Calculated properties

Gd-doped polar orthorhombic Hf0.5Zr0.5O2 (Pca2₁) with Gd on 6.25% of cation sites and charge-compensating vacancies on 1.56% of O sites, (001) film at -1% biaxial strain, one quasi-random Hf15Zr15Gd2O63 cell by r²SCAN+rVV10 => mean Born charge of gadolinium 4.05 e, mean Born charge of hafnium 5.22 e, mean Born charge of zirconium 5.30 e, mean Born charge of oxygen -2.63 e
Cu3Au [Pm-3m], superlattice intrinsic stacking fault on (111), with a shift of 1/3[-1-12], under 3% compressive strain along the plane's normal, counting the work against that constant stress by RPBE on r²SCAN geometries (remark: the same calculation in r2SCAN missed its lab check) => fault energy per unit area 66.5 mJ/m²
single gas-phase pair of neutral K and Cr atoms, lowest electronic state found, spin-unrestricted by scalar-relativistic r²SCAN => twice the total spin projection (2S_z) at 0.5 Å 1, twice the total spin projection (2S_z) at 0.6 Å 1, twice the total spin projection (2S_z) at 0.7 Å 1, twice the total spin projection (2S_z) at 0.8 Å 1, twice the total spin projection (2S_z) at 0.9 Å 1, twice the total spin projection (2S_z) at 1 Å 3
gas-phase dissociative electron attachment e⁻ + SeH(iPr) → SeH + iPr⁻ by B2GP-PLYP-D3(BJ)//ωB97X-D3(BJ) (remark: not checked against measurements) => thermodynamic threshold energy at 0 K 2.87 eV
Si at the coincidence interface of Cu(111) with Ta-terminated trigonal Ta2N(0001), one solute atom per 0.72 nm², matched at 13:9 surface cells, rotated by 13.9°, Ta2N strained by -1.2% and -1.2% by RPBE (remark: not checked against measurements; an idealized interface, with no sites tried inside the Ta2N) => impurity segregation energy from substitutional solution in bulk copper, energetically most favourable site (negative if bound) -0.50 eV
gas-phase formation of NbHCl4 and SiH3SiH2Cl from NbCl5 and Si2H6 via ligand exchange by r²SCAN-D4//ωB97X-D3(BJ) (remark: not checked against measurements) => enthalpy of reaction at 298 K 28.1 kJ mol⁻¹
aqueous conversion of [Zn(C3H5NO2S)(H2O)2] (trigonal bipyramidal, singlet, ligand bound by 1 amine N, 1 carboxyl O and 1 thiol S) to [Zn(C3H5NO2S)(H2O)3] (trigonal bipyramidal, singlet, ligand bound by 1 amine N and 1 thiol S), balanced by liquid water; ligand, in any protonation state: L-cysteinate by ωB97M-V/SMD//B3LYP-D4 with 12 explicit outer waters and a learned potential's vibrations (remark: not checked against measurements; unsure by about 10 kJ/mol) => ΔG° at 25 °C 7.0 kJ mol⁻¹
bare amorphous InGaZnO4, C atom (in C5H5; bonded to H and 2 C, and to In of the surface) of reacted MgCp2 (split into C5H5Mg (on O and Zn) and C5H5 (on In)), coverage 0.86 per nm² by r²SCAN on r²SCAN+rVV10 geometries (remark: one small patch, and a learned potential made the glass; other products may be lower) => ground-state Bader charge of C -0.30 e, C Bader charge (core-hole state, incl. hole charge) -1.27 e, Bader electron gain ΔN of the adsorbate in response to core ionization (overestimates the transferred charge) 0.41